First-principles data

In-Ga-Zn oxide (amorphous, 1:1:2 metal atomic ratio), Ga atom (with a share of the trapped electrons; neighbours O at 1.89, 1.90 and 1.91 Å; nearest metal In at 2.66 Å; 1.63 Å from the defect) at an O vacancy holding one H (charge -1; as H on metal; the missing O was bonded to 1 In, 1 Ga and 2 Zn; nearest metals In at 1.6 Å, Ga at 1.6 Å, Zn at 2.5 Å, Ga at 2.9 Å and Zn at 2.9 Å) / r²SCAN (remark: a learned potential made the glass; metals trap two of the electrons, and in HSE06 such forms are almost never as stable as charge +1) / gain ΔNs in sphere-integrated s-state occupation, referenced to the same atom in the defect-free system: 0.07
In-Ga-Zn oxide (amorphous, 1:1:4 metal atomic ratio), Ga atom (with a share of the trapped electrons; neighbours O at 1.93, 2.01, 2.01 and 2.08 Å; nearest metal Ga at 2.65 Å; 1.6 Å from the defect) at an O vacancy (charge 0; the missing O was bonded to 2 Ga and 2 Zn; nearest metals Ga at 1.5 Å, Ga at 1.6 Å, Zn at 2.5 Å, Zn at 2.8 Å and Zn at 3.3 Å) / r²SCAN (remark: a learned potential made the glass; includes a lasting rearrangement of the glass) / gain ΔNs in sphere-integrated s-state occupation, referenced to the same atom in the defect-free system: 0.06
amorphous ternary oxide containing gallium and zinc in a mole ratio of 1 to 5, Zn atom (with a share of the trapped electrons; neighbours O at 1.89 and 1.93 Å; nearest metal Ga at 2.45 Å; 1.57 Å from the defect) at an O vacancy (charge 0; the missing O was bonded to 1 Ga and 2 Zn; nearest metals Zn at 1.6 Å, Zn at 1.6 Å, Ga at 1.6 Å, Zn at 3.2 Å and Zn at 3.4 Å) / r²SCAN (remark: a learned potential made the glass) / gain ΔNs in sphere-integrated s-state occupation, referenced to the same atom in the defect-free system: 0.10
amorphous Ga-Zn oxide (Ga:Zn = 2:1), Ga atom (with a share of the trapped electrons; neighbours O at 1.91, 1.93 and 1.94 Å; nearest metal Ga at 2.65 Å; 1.49 Å from the defect) at an O vacancy (charge 0; the missing O was bonded to 2 Ga and 1 Zn; nearest metals Ga at 1.4 Å, Ga at 1.5 Å, Zn at 2.1 Å, Zn at 3.1 Å and Ga at 3.1 Å) / r²SCAN (remark: a learned potential made the glass) / gain ΔNs in sphere-integrated s-state occupation, referenced to the same atom in the defect-free system: 0.08